crystal & symmetry & functional & result \\
\hline
BaCuLaSSeTe & Pnma & r2SCAN+rVV10 & electron effective mass for density of states calculations 0.85 m₀; CB effective density of states at 300 K 2e+19 cm⁻³; E_CB2 − E_CB1 0.23 eV; effective mass (holes) 1.3 m₀; hole density-of-states effective mass 1.2 m₀; 300 K effective density of valence-band states NV 3.4e+19 cm⁻³ \\
F7MnRbZr & Cmcm & r2SCAN+U & bulk-to-shear modulus ratio 2.33; longitudinal sound velocity vL 5.14 km/s; transverse speed of sound 2.69 km/s; average sound speed v_avg 3.00 km/s; Debye temperature θD 361 K; minimum lattice contribution to the thermal conductivity 0.95 W m-1 K-1 \\
InN2SnSr4 & Amm2 & r2SCAN+rVV10 & Sr–N nearest-neighbor distance 2.53 Å; In–Sn nearest-neighbor distance 3.08 Å \\
beta-AsLiO6U & - & r2SCAN with spin–orbit coupling & r2SCAN gap with SOC 2.43 eV \\
Ag4Sc3 & I4/mmm & r2SCAN & C11 115 GPa; C12 79.3 GPa; C13 66.3 GPa; C33 137 GPa; C44 51.3 GPa; C66 74.7 GPa \\
Co2Nb2Pd & P4/mbm & r2SCAN & V/N 14.2 Å³ per atom \\
N2SSbTi4 & P-6m2 & r2SCAN & Ti 3d contribution to N(EF) in states per eV per Ti atom 0.76; Sb 5s contribution to N(EF) in states per eV per Sb atom 0.013; Sb 5p contribution to N(EF) in states per eV per Sb atom 0.38; N 2p contribution to N(EF) in states per eV per N atom 0.061; S 3p contribution to N(EF) in states per eV per S atom 0.083 \\
Hg2InZr & P4/mmm & r2SCAN & free-carrier plasma frequency 4.62 eV; RMS Fermi velocity 7.01 ×10⁵ m/s; interconnect figure of merit ρλ 17.4 ×10⁻¹⁶ Ω m²; ħω_p,min 4.32 eV; highest plasma frequency ωp in any direction 4.76 eV; figure of merit ρλ along the optimal transport axis 16.2 ×10⁻¹⁶ Ω m² \\
Ag2Ga7 & P-31m & r2SCAN & reflectance (λ = 450 nm) 84 %; reflectance (λ = 550 nm) 84 %; reflectance (λ = 633 nm) 83 %; reflectance (λ = 650 nm) 83 % \\
AlNTi2 & R-3m & r2SCAN & EFG Vzz (Ti) 0.92 ×10²¹ V/m²; asymmetry parameter of the electric field gradient at Ti 0.00; modulus of the titanium nuclear quadrupole coupling e²Qq/h 5.48 MHz; highest pure quadrupole resonance frequency of titanium 1.17 MHz; EFG Vzz (Al) -4.62 ×10²¹ V/m²; asymmetry parameter of the electric field gradient at Al 0.00 \\
CaHfMg30O32 & P4/mmm & r2SCAN & density of states at the Fermi level with spin-orbit coupling 0.07 per eV per atom; cohesive energy including spin-orbit coupling 5.24 eV/atom \\
CaRh2Sn2 & I4/mmm & r2SCAN & absorption cross section per unit volume of a small sphere in water from 400 to 700 nm 19 μm²/μm³; absorption cross section per unit volume of a small sphere in water from 700 to 1350 nm 6.6 μm²/μm³ \\
Ni3Sc2 & Immm & r2SCAN & worst-axis resistivity scaling figure of merit ρ0 × λ 15.4 ×10⁻¹⁶ Ω m² \\
Mg2Cu3Ge & P63/mmc & r2SCAN & C11 193 GPa; C12 61.1 GPa; C13 54.8 GPa; C33 204 GPa; C44 56.2 GPa \\
Ga3Pt12Si & P4/mmm & r2SCAN & reflectance (λ = 450 nm) 66 %; reflectance (λ = 550 nm) 63 %; reflectance (λ = 633 nm) 62 %; reflectance (λ = 650 nm) 61 % \\
Cl10Nb2OPo4 & P-1 & r2SCAN+rVV10 & Cl 3p electron count per atom (filled states) 5.4; mean energy of the filled chlorine 3p states measured from the valence band edge -2.76 eV \\